Calculated properties

Crystal, Space group, Case, Method, Average distance from each atom to its closest neighbor [Å], Film thickness (nucleus to nucleus) [Å], Shortest interatomic contact [Å]
Mg₂IrZn₂(110) surface, C2/c, 8.5 Å film, r²SCAN, 2.542, 7.364, 2.474
TiV₂Si₆(001) surface, C222, 19.1 Å film, r²SCAN, 2.484, 17.19, 2.425